Computed values

HSE06 on r2SCAN geometries run on a-InGaZnO4 model prepared by cooling at 3 K/ps, Zn atom (neighbours O at 1.91, 1.92 and 1.96 Å; nearest metal In at 2.81 Å; 2.18 Å from the defect) at an O vacancy (charge +1; the missing O was bonded to 1 In, 1 Ga and 1 Zn; nearest metals In at 1.8 Å, Ga at 2.2 Å, Zn at 2.2 Å, Zn at 2.8 Å and Ga at 3.0 Å) (remark: a learned potential made the glass; it may ionize in a larger cell; this form is never the stable one in HSE06) finished: net s spin on the atom (in its PAW sphere) = 0.030 electrons, net p spin on the atom (in its PAW sphere) = 0.033 electrons, net d spin on the atom (in its PAW sphere) = 0.012 electrons
HSE06 on r2SCAN geometries run on a-InGaO (In:Ga = 1:1), In atom (bonded to 6 O; 3.41 Å from the defect) at interstitial H (charge +1; as a hydroxyl; nearest metals Ga at 2.5 Å, Ga at 2.7 Å, In at 2.7 Å, In at 2.7 Å and Ga at 2.8 Å) (remark: such values missed their lab check, which had only other elements; a learned potential made the glass) finished: quadrupole coupling C_Q of ¹¹⁵In = 76 MHz
r2SCAN+rVV10 run on tellurium-doped o-Hf0.5Zr0.5O2 (Pbcn), dopant content 3.12% of cation sites, cell and ions relaxed to zero stress, single Zr16Hf15TeO64 SQS cell (remark: not checked against measurements) finished: shortest edge of the pseudocubic cell = 4.972 Å, middle edge of the pseudocubic cell = 5.206 Å, longest edge of the pseudocubic cell = 5.675 Å
r2SCAN+rVV10 run on otherwise clean Si0.5Ge0.5(001)-(2×1) coherently strained to Si (−2.0% strain), reaction H* + H* → H2(g) (recombinative desorption) at the two atoms of one dimer (Ge-H and Ge-H), cell cross-section 2.36 nm² parallel to the surface (remark: this method missed its lab check on barriers; a higher saddle may lie on the way; one random arrangement of the alloy; other bonds change too; the surface rearranged as it relaxed) finished: activation barrier = 2.00 eV, reverse barrier (from the adsorbed products) = 0.85 eV
PBEsol ΔSCF on r2SCAN+rVV10 geometries run on bare C54-TiSi2(001), Cl atom (bonded to Ti of the surface) of reacted SiHCl3 (split into Cl2HSi (on Si and Ti) and Cl (on Ti)), coverage 0.64 per nm² (remark: not checked against measurements; the thin slab distorts; the surface is metastable, as it has a lower form; other products may be lower) finished: core-level Cl 2p3/2 binding-energy shift (relative to Cl bonded to Si in gaseous SiHCl3, after adding the adsorbate-free surface's work function) = -4.54 eV
transition-state theory on optB88-vdW//r2SCAN+rVV10 run on amorphous HfO2 with 6.7 OH per nm², tetrakis(ethylmethylamido)hafnium adsorbed on a full inhibitor layer of aniline (bound by aniline + OH* → C6H6N* + H2O; 4.2 per nm²), 1.19 nm² cell (remark: not checked against measurements; crowded by its periodic images; one patch of a glass that a learned potential made; with estimated vibrations) finished: log10 of the rate constant of molecular desorption in s⁻¹ (150 °C) = 8.3, log10 of the rate constant of molecular desorption in s⁻¹ (250 °C) = 10.6, log10 of the rate constant of molecular desorption in s⁻¹ (350 °C) = 12.2
r2SCAN+rVV10 run on amorphous Ta2O5 with 4.7 OH/nm², reaction [C6H6N]* + MoCl5 → Cl* + [C6H6N]MoCl4 at a full inhibitor layer of aniline (bound by aniline + OH* → C6H6N* + H2O; 3.9 per nm²), less one molecule per cell,, cell footprint 1.27 nm² (remark: an unconfirmed saddle; one patch of a glass that a learned potential made; the slab has a lower form) finished: reacting Mo-N distance at the transition state = 2.74 Å, reacting Cl-Ta distance at the transition state = 2.65 Å, reacting Mo-Cl distance at the transition state = 2.44 Å, reacting N-Ta distance at the transition state = 2.08 Å
r2SCAN meta-GGA run on α-Al2O3, O-vacancy-assisted migration of O-site C, path: the lowest for long-range travel, charge 0 (remark: not checked against measurements) finished: migration barrier = 2.95 eV